- monoclinic ZrO2 (space group P21/c), F on O's site, charge +1, at a 3-fold site of O, C1 symmetry, atom: the defect's F, with 3 Zr and 2 O as neighbours: r²SCAN largest principal self-force constant with all other atoms frozen 14.5 eV/Å², self-force constant along the middle principal axis with the rest of the lattice frozen 8.15 eV/Å², self-force constant along the softest principal axis with the rest of the lattice frozen 2.69 eV/Å²